formula & case & theory & remark & transition level above valence band of In0.5Ga0.5As (-1/-3) [eV] & transition level above valence band of In0.5Ga0.5As (-2/-3) [eV] \\
\hline
an As vacancy near the interface of Al2O3 on cation-terminated In0.5Ga0.5As(001) & 7.9 Å into the In0.5Ga0.5As from interface 1, the upper cation-terminated (001) face of In0.5Ga0.5As against Al2O3, at a site bonded to 2 Ga + 2 In & HISS & one site in one model; one charge is only metastable; the defect moves or rebonds away from this site; not converged with the cell's size; the same calculation in HSE06 missed its lab check & 1.27 & 1.14 \\